Calculated properties

SevenNet-0 (machine-learned potential) predicts that Sn6SSe3Te2 [Pmm2] has a lowest ω_opt(Γ) (< 0 if imaginary) of -100.5 cm^-1. HISS gives ZrTaAg [P4/nmm] a density of states within about 0.2 eV of the Fermi energy of 0.718 states/eV per atom. PET-OMAD-S+D3(BJ) (machine-learned potential) gives Zn6TeS4Se [Cm] an E_f of -0.71 eV per atom. optB88-vdW gives Al2CuBa2 [R-3m, #166] a density of states within about 0.2 eV of the Fermi energy of 0.829 states/eV per atom. PBEsol predicts that NiAs-type MgTe [P63/mmc] (+1.5% biaxial strain in the (0001) plane) has a lowest ω_opt(Γ) (< 0 if imaginary) of 92.29 cm^-1, a mean high-frequency relative permittivity of 9.109, a mean long-wavelength refractive index of 3.018 and a birefringence (n_e − n_o) of 0.018. r2SCAN predicts that chalcopyrite magnesium silicon arsenide has an E_f of -0.42 eV per atom. LDA predicts that Hg2MgTe3 [Imm2, #44] has a volume of 33.2 Å^3/atom. r2SCAN predicts that SnCdLi2Br6 [R3, #146] has an ε(0) of 17.3. B3LYP gives bismuth orthoniobate (BiNbO4) [Cmc2_1, #36] a calculated E_gap of 4.04 eV. As measured, BiNbO4 (phase not stated) has a band gap of 2.6 eV. r2SCAN predicts that ZnCd5SeS3Te2 [Cm, #8] has a volume of 28.0 Å^3/atom. PBEsol predicts that WO2 [Fm-3m] (-1% biaxial strain in the (001) plane) has a density of states within about 0.2 eV of the Fermi energy of 1.327 states/eV per atom, a mean magnitude of the group velocity on the Fermi surface of 2.040 10⁵ m/s, a ħω_p (directional average) of 4.270 eV, a basal-plane Drude plasma energy ħω_p of 4.229 eV, an intraband plasma frequency ω_p (E ∥ c) of 4.351 eV and a (ρλ)_avg over directions of 6.481 10⁻¹⁶ Ω m². PET-OMat-S (machine-learned potential) predicts that In4P2BiSb [P3m1] has a lowest ω_opt(Γ) (< 0 if imaginary) of 21.97 cm^-1. rVV10 predicts that FeMnS2 [P-4m2, #115] (remark: doubtful) has a magnetic moment per atom of 0.24 μ_B/atom. PET-MAD-S 1.6 (machine-learned potential) gives Ga2In3P2Sb3 [C2, #5] a volume of 28.5 Å^3/atom. HSE06 gives NiCoSi2 [P4mm, #99] (using the PtNiSi2 cell parameters) a density of states within about 0.2 eV of the Fermi energy of 0.165 states/eV per atom, a spin polarisation of the electronic states near the Fermi level of 70.53 % and a maximum site-projected spin moment of 1.457 Bohr magnetons. AM05 predicts that Rh2CdMgN2 [P4/mmm, #123] has a density of states within about 0.2 eV of the Fermi energy of 0.489 states/eV per atom. HSE12 gives Zn4NbTi [F-43m, #216] a calculated E_gap of 0.00 eV. r2SCAN+SOC predicts that AuCa2Si [Fm-3m, #225] has a volume of 23.2 Å^3/atom. HLE16 gives Ca2LaTaO6 [C2/m] a hole eff. mass (directional harmonic avg.) of 2.871 m0. LDA gives Pt2SeS [Fmmm, #69] (ε_[100] = -2.25%, uniaxial) a volume of 19.0 Å^3/atom. HSE06 gives MoTa4Ti [C2/m, #12] a compression modulus of 194 GPa. PBEsol gives YScAu2Ga2 [P-3m1] a lowest ω_opt(Γ) (< 0 if imaginary) of 31.69 cm^-1. r2SCAN predicts that Bi2InTlS4 [R-3m, #166] (1/1 superlattice) has a volume of 26.8 Å^3/atom. r2SCAN+SOC gives KRbLaYTe4 [P2/m] (+1.6% biaxial strain in the (001) plane, other dimensions held) a strain energy E_s of 4.208 meV per atom and a mean biaxial stress (tension positive) of 1.055 GPa.